First-principles data

Q: What does DFT-LDA give for AuCu<sub>5</sub> (Cmmm, No. 65) (remark: doubtful: it includes the strain energy of another functional's geometry)?
A: The energy of formation is 0.01 eV/atom.

Task: estimate the DFT-LDA result for BaSrTl<sub>4</sub>O<sub>4</sub> (P2/m, No. 10) (remark: doubtful: it includes the strain energy of another functional's geometry).
Answer: energy of formation -1.60 eV/atom

Task: estimate the HSE06 hybrid DFT result for MnCu5Ge2 (Amm2) (remark: not the ground state).
Answer: energy of formation -0.04 eV/atom

Q: What does r2SCAN+rVV10 give for Pt<sub>3</sub>TeS<sub>4</sub>Se (R3, No. 146)?
A: The energy of formation is -0.46 eV/atom.

Task: estimate the N12 result for Pt<sub>3</sub>NiS<sub>8</sub> (R-3m, No. 166) (remark: doubtful: it includes the strain energy of another functional's geometry).
Answer: energy of formation -0.23 eV/atom

Q: What does DFT (PBEsol) give for BaMg<sub>3</sub> (P6<sub>3</sub>/mmc, No. 194)?
A: The energy of formation is 0.00 eV/atom.

Q: What does r2SCAN meta-GGA give for Ag<sub>5</sub>Sn (Cmmm, No. 65)?
A: The energy of formation is 0.03 eV/atom.

Q: What does PET-OMat-S (machine-learned potential) give for MnAu<sub>6</sub>Cd<sub>2</sub> (C2/m, No. 12) (remark: not the ground state)?
A: The energy of formation is -0.14 eV/atom.

Task: estimate the DFT (PBEsol) result for SrMg5Te6 (C2/m).
Answer: energy of formation -0.95 eV/atom

Q: What does DFT (PBEsol) give for Sr<sub>4</sub>PBr<sub>5</sub> (C2/m, No. 12)?
A: The energy of formation is -2.04 eV/atom.

Task: estimate the r2SCAN-L result for Pd5AuCu2 (I4/mmm) (remark: doubtful: it includes the strain energy of another functional's geometry).
Answer: energy of formation -0.06 eV/atom

Q: What does r2SCAN meta-GGA give for SnGeTe<sub>4</sub> (I-4, No. 82) (remark: doubtful: it relaxed to a cell whose proportions differ from the given one's by over 8%)?
A: The energy of formation is -0.10 eV/atom.

Q: What does r2SCAN meta-GGA give for an ultrathin sheet of HfTe (P4/nmm, No. 129) (1 ML) (remark: doubtful: it includes the strain energy of another functional's geometry)?
A: The energy of formation is -0.74 eV/atom.

Q: What does DFT (PBEsol) give for Fe<sub>4</sub>Si<sub>7</sub>Ge (Imm2, No. 44)?
A: The energy of formation is -0.23 eV/atom.

Q: What does r2SCAN meta-GGA give for LaHg<sub>2</sub> (P6/mmm, No. 191)?
A: The energy of formation is -0.58 eV/atom.

Task: estimate the MACE-MPA-0 (machine-learned potential) result for Ca<sub>3</sub>Pd<sub>2</sub>As<sub>4</sub> (C2/m, No. 12).
Answer: energy of formation -0.89 eV/atom

Task: estimate the r2SCAN meta-GGA result for Fe<sub>8</sub>Co<sub>2</sub>Si (C2/m, No. 12) (remark: doubtful: it includes the strain energy of another functional's geometry).
Answer: energy of formation -0.11 eV/atom

Task: estimate the DFT (PBEsol) result for Hf<sub>6</sub>Zn<sub>4</sub>InPb (I4/mmm, No. 139).
Answer: energy of formation -0.15 eV/atom

Q: What does AM05 give for Na2Li3SbO5 (Cm) (remark: doubtful: it includes the strain energy of another functional's geometry)?
A: The energy of formation is -1.63 eV/atom.

Q: What does r2SCAN+rVV10 give for CoPdGe<sub>2</sub>Si<sub>2</sub> (R3m, No. 160)?
A: The energy of formation is -0.17 eV/atom.

Task: estimate the r2SCAN+SOC result for ZrAuIn (P63mc) (remark: doubtful: it includes the strain energy of another functional's geometry).
Answer: energy of formation -0.58 eV/atom

Task: estimate the r2SCAN meta-GGA result for LiGaS2 (I-42d).
Answer: energy of formation -1.20 eV/atom

Task: estimate the DFT (PBEsol) result for BaMgGe (P2<sub>1</sub>3, No. 198).
Answer: energy of formation -0.48 eV/atom

Q: What does DFT-LDA give for BaS<sub>2</sub> (C2/c, No. 15)?
A: The energy of formation is -1.60 eV/atom.